## TiS3 in P2_1/m
r2SCAN+rVV10 results
formation energy from the elements: -1.17 eV/atom

## Cd2In2Se5 in R3m
r2SCAN+U+rVV10 results
formation energy from the elements: -0.68 eV/atom

## Zn6CF16 in I-43m
r2SCAN results
formation energy from the elements: -2.30 eV/atom

## W2CoIr3 in P2_1/m
r2SCAN results
formation energy from the elements: -0.24 eV/atom